[binary-encounter-Bethe (BEB) theory on Hartree-Fock orbitals with an ωB97M-V threshold] gaseous TaHF, name: fluorohydridotantalum (remark: not checked against measurements; Hartree-Fock's electronic state may differ from DFT's; a ground state's spin is unsure): total electron-impact ionization cross section at 50 eV = 6.42 Å², total electron-impact ionization cross section at 70 eV = 6.66 Å², total electron-impact ionization cross section at 100 eV = 6.45 Å², total electron-impact ionization cross section at 200 eV = 5.19 Å², total electron-impact ionization cross section at 500 eV = 3.12 Å², total electron-impact ionization cross section at 1000 eV = 1.92 Å²
[GGA-PBEsol] monoclinic HfO2, space group P21/c, with Ga on 12.5% and Nb on 12.5% of cation sites, fully relaxed, single Hf24Ga4Nb4O64 SQS (remark: not checked against measurements): energy relative to the polar Pca21 phase = -59.2 meV per formula unit
[harmonic transition-state theory on rev-vdW-DF2] the reaction CH3C(O)CHC(CH2)O* → CH2C(O)CHC(CH2)O* + H* on Ru(0001) (remark: this method missed its lab check on barriers): log10 of the forward rate constant in s⁻¹ (200 °C) = 11.9, log10 of the forward rate constant in s⁻¹ (300 °C) = 12.1, log10 of the forward rate constant in s⁻¹ (400 °C) = 12.2, log10 of the backward rate constant in s⁻¹ (300 °C, per site at unit coverages) = 6.6
[r²SCAN] amorphous In-Ga-Zn oxide (In:Ga:Zn = 1:3:6), Zn atom (bonded to 4 O; 1.94 Å from the defect) at an O vacancy (charge +2; the missing O was bonded to 1 Ga and 3 Zn; nearest metals Zn at 1.9 Å, Zn at 2.4 Å, Ga at 2.8 Å, Zn at 3.0 Å and Zn at 3.1 Å) (remark: such values missed their lab check; a learned potential made the glass): quadrupole coupling C_Q of ⁶⁷Zn = 32.2 MHz, field-gradient asymmetry η = 0.52
[r²SCAN] amorphous Al2O3/bixbyite In2O3(001) heterostructure containing a near-interface Sn_In center with extra H, 0.9 Å inside the bixbyite In2O3 layer, measured from interface 1 (remark: one site in one model; not checked against measurements): binding energy (positive if bound) relative to interstitial H 7.3 Å into the bixbyite In2O3 (Fermi level at the VBM of bixbyite In2O3) = 0.04 eV, binding energy (positive if bound) relative to interstitial H 7.3 Å into the bixbyite In2O3 (Fermi level at mid-gap of bixbyite In2O3) = 0.04 eV, binding energy (positive if bound) relative to interstitial H 7.3 Å into the bixbyite In2O3 (Fermi level at the CBM of bixbyite In2O3) = 0.04 eV
[transition-state theory on ωB97M-V//r2SCAN+rVV10] Si(100)-(2×1), with one H on each dimer atom, butanal adsorbed, 1.18 nm² cell, gas at 10 Pa (remark: not checked against measurements): log10 of the equilibrium fractional coverage by the intact molecule, ignoring reactions (250 °C) = -8.7
[optB88-vdW//r2SCAN+rVV10] pristine W(110), H2O adsorbed on a full inhibitor layer of acetic acid (bound by AcOH → C2H3O2* + ½ H2; 7.4 per nm²), 1.48 nm² supercell (remark: r2SCAN+rVV10 missed its lab check on layers' densities and losses): molecular adsorption energy (negative if bound) = -0.22 eV
[rev-vdW-DF2//r2SCAN+rVV10] hydroxylated α-cristobalite SiO2(101) (4.9 OH/nm², single silanols), etch step (*O)Si(OH)3 + H3PO4(g) → *OH + Si(OH)3(OPO(OH)2)(g) (H3PO4 breaking the last Si-O back bond; once the site has reacted with 2 H2O), 1.63 nm² surface cell (remark: r2SCAN+rVV10 missed its lab check on barriers; a better way to the gas may need less): overall barrier (largest rise from any state to a later one, desorption included) = 1.82 eV
[LAK on r2SCAN geometries] amorphous InGaZnO4 with a low mass density of 5.24 g cm⁻³, O atom (bonded to 2 In, 1 Ga and 1 Zn at 1.87 to 2.36 Å), no defects, quench #4 (remark: such values missed their lab check; a learned potential made the glass): quadrupole coupling C_Q of ¹⁷O = 2.85 MHz
[r²SCAN] Ta-terminated rock-salt TaN(111) barrier layer of 15 atomic planes between bcc Mo(110) leads, layers named in order from the bottom, domain matching 6:5:6 in surface cells, strain within 0.9%, close-packed rows offset in azimuth by 19° then 19° relative to the preceding layer (remark: an idealized interface; a layer is distorted or partly rebuilt): interlayer spacing (between the lower Mo and the TaN) = 2.39 Å, shortest Mo-N distance (between the lower Mo and the TaN) = 3.74 Å, shortest Mo-Ta distance (between the lower Mo and the TaN) = 2.63 Å
[r2SCAN+rVV10 on rescaled PBEsol geometries] Mo (space group Im-3m, #229), [01-1] step (for a miscut toward (111)) on the (211) surface, vicinal model: unreconstructed (322), single-height steps, terrace width = 9.0 Å (remark: this method missed its lab check; depends on the convention for the terraces' area, here their perpendicular projection): step formation energy per period = 364 meV, step formation energy per length = 81.7 meV/Å
[PBE0-D3(BJ)//ωB97X-D3(BJ)] gaseous WF6(SMe2), name: (dimethyl sulfide)hexafluorotungsten (remark: not checked against measurements; lacks the spin-orbit correction): anion vertical detachment energy (the anion is in loosely held pieces) = 3.66 eV
[transition-state theory on r2SCAN+rVV10] pristine Cu(111), reaction Hf(NEtMe)4 → Hf(NEtMe)3* + NEtMe* (Hf(NEtMe)4 = tetrakis(ethylmethylamido)hafnium) at a full inhibitor layer of butanethiol (bound by BuSH → C4H9S* + ½ H2; 6.1 per nm²), less one molecule per cell,, 1.48 nm² supercell, gas pressure 10 Pa (remark: not checked against measurements; a surface atom is drawn up, over an unknown barrier; from a constrained structure, not a true saddle; the final products' energy is unknown; with estimated vibrations): log10 of the net rate per site in s⁻¹, ignoring competing reactions (150 °C) = -44.7, log10 of the net rate per site in s⁻¹, ignoring competing reactions (250 °C) = -37.3, log10 of the net rate per site in s⁻¹, ignoring competing reactions (350 °C) = -32.2
[r2SCAN+rVV10] sulfur adatom on nickel (111) (remark: not checked against measurements): adsorption energy from the free atom (negative if bound) = -5.492 eV
[transition-state theory on rev-vdW-DF2//r2SCAN+rVV10] non-crystalline HfO2 with 6.7 surface OH groups per square nanometer, reaction O-H* + Ru(tmm)(CO)3 → O-Ru(CO)3(tmm·H)* (Ru(tmm)(CO)3 = tricarbonyl(trimethylenemethane)ruthenium) at a full inhibitor layer of butylphosphonic acid (bound by BuPO3H2 + OH* → PC4H10O3* + H2O; 3.3 per nm²), 1.19 nm² supercell, gas pressure 10 Pa (remark: not checked against measurements; a higher saddle may lie on the way; from a constrained structure, not a true saddle; one patch of a glass that a learned potential made; the product can fall back, so it assumes a further step that takes 1 s; with estimated vibrations): log10 of the net rate per site in s⁻¹, ignoring competing reactions (150 °C) = -28.9, log10 of the net rate per site in s⁻¹, ignoring competing reactions (250 °C) = -24.0, log10 of the net rate per site in s⁻¹, ignoring competing reactions (350 °C) = -22.2
[rev-vdW-DF2//r2SCAN+rVV10] GaEt3 adsorbed on a free monolayer of MoS2, coverage 0.72 per nm², intact (remark: not checked against measurements): adsorption energy (negative if bound) = -0.70 eV
[HSE06] polar orthorhombic (Pca21) ZrO2 with Si on 12.5% of the cation sites, with the dopants filling adjacent cation planes in turn, normal to the polar phase's a axis, stress-free, Zr28Si4O64 cell, single domain, axis 1 the long one and 3 along the polarization as counted from fluorite (remark: not checked against measurements): elastic constant C44 = 83 GPa, elastic constant C55 = 58 GPa, elastic constant C66 = 102 GPa
[LC-ωPBE-D3(BJ)/SMD//B3LYP-D4] aqueous-phase hydrolysis of the Si-N linkage by water in the Si(CH3)(NH2)2-NHSiH3 cluster representing SiCN, associative route in pure H₂O, 3 explicit waters in addition to the reactants (remark: this method missed its lab check): Gibbs energy of the reactant complex relative to the separated reactants (25 °C) = 9.5 kJ/mol, Gibbs energy of the first transition state relative to the separated reactants (Si-O forms, 25 °C) = 72.9 kJ/mol, Gibbs energy of the first intermediate relative to the separated reactants (adduct, 25 °C) = -5.2 kJ/mol, Gibbs energy of the second transition state relative to the separated reactants (H transfer, 25 °C) = 34.5 kJ/mol, Gibbs energy of the second intermediate relative to the separated reactants (adduct, 25 °C) = 27.6 kJ/mol, Gibbs energy of the third intermediate relative to the separated reactants (adduct, 25 °C) = 13.3 kJ/mol
[ωB97M-V/SMD//B3LYP-D4] aqueous cleavage of the B-N bond of B(OH)2-NHB(NH2)2 (a cluster model of boron nitride) by acid hydrolysis with H3O⁺, 1 M etchant, 3 more waters treated explicitly, associative channel (remark: this method missed its lab check): Gibbs energy of the reactant complex relative to the separated reactants (25 °C) = -9.7 kJ/mol, Gibbs energy of the first transition state relative to the separated reactants (B-O forms, 25 °C) = 34.2 kJ/mol, Gibbs energy of the first intermediate relative to the separated reactants (adduct, 25 °C) = 14.7 kJ/mol, Gibbs energy of the second transition state relative to the separated reactants (H transfer, 25 °C) = 20.9 kJ/mol, Gibbs energy of the second intermediate relative to the separated reactants (adduct, 25 °C) = 15.6 kJ/mol, Gibbs energy of the product complex relative to the separated reactants (25 °C) = -32.2 kJ/mol
[harmonic transition-state theory on RPBE//rev-vdW-DF2] reaction Mo(N(CH3)2)2(NH3)* → Mo(N(CH3)2)2* + NH3* on Mo/N-terminated β-Mo2N(001) (remark: the program warned about an electronic state): log10 of the backward rate constant in s⁻¹ (300 °C, per site at unit coverages) = 7.1
[r2SCAN on r2SCAN+rVV10 geometries] t-ZrO2 (112) slab in vacuum (P42/nmc, 8 cation layers), indexed in a 3.6 × 3.6 × 5.2 Å basis, double-sided H2O adsorption, 5 per side per 37 Å² cell (remark: the same calculation in r2SCAN+rVV10 missed its lab check; it may have no barrier to the lower form; only metastable): surface energy (mean of both faces, relative to the crystal and free H2O at 0 K) = -0.8 J/m², energy change from the bare film (per H2O taken up, negative if favorable) = -1.151 eV
[HSE06 ΔSCF on r2SCAN geometries] amorphous indium gallium zinc oxide with an atomic ratio of In:Ga:Zn = 1:1:4, O atom (neighbours Ga at 1.90 Å (which has 4 O), Zn at 1.94 Å (4 O), Zn at 1.98 Å (3 O), Zn at 2.05 Å (3 O); 3.17 Å from the defect) at an O vacancy (charge 0; the missing O was bonded to 4 Zn; nearest metals Zn at 1.5 Å, Zn at 1.8 Å, Zn at 1.9 Å, Zn at 3.2 Å and Zn at 3.3 Å) (remark: not checked against measurements; a learned potential made the glass): core-level O 1s binding-energy shift (relative to its element's mean in the defect-free film) = 0.45 eV
[r²SCAN] SiC (space group P63mc), 4H polytype, in tension along [10-10], other stresses relaxed: lowest phonon frequency (over a small supercell's wavevectors without the translations, negative if imaginary, at 15% tensile strain) = 5.68 THz
[transition-state theory on rev-vdW-DF2//r2SCAN+rVV10] non-crystalline Al2O3 with 7.2 surface OH groups per square nanometer, reaction [C4H10O3Si]H* + MoO2Cl2 → [C4H10O3Si]MoO2Cl* + HCl at a full inhibitor layer of butyltrihydroxysilane (bound by Si(nBu)(OH)3 + OH* → SiC4H11O3* + H2O; 3.6 per nm²), less one molecule per cell,, 1.11 nm² supercell, gas pressure 10 Pa (remark: not checked against measurements; an unconfirmed saddle; one patch of a glass that a learned potential made; the reference layer relaxed to a lower form; the slab has a lower form; with estimated vibrations): log10 of the rate constant of the reaction from the adsorbed state in s⁻¹ (400 °C) = 5.1